Simulation summary

| Formula | Symmetry | Functional | Remark | Energy of mixing from AgFeRh4Al2 and AgFeRh4Ga2 in the P4/mmm structure [meV/atom] |
|---|---|---|---|---|
| Ag2Fe2Rh8AlGa3 | I4/mmm | r2SCAN | doubtful: it includes the strain energy of another functional's geometry | -4.774 |
| ordered AgFeRh4Al1.5Ga0.5 | I4/mmm, no. 139 | r2SCAN | doubtful: it includes the strain energy of another functional's geometry | 3.159 |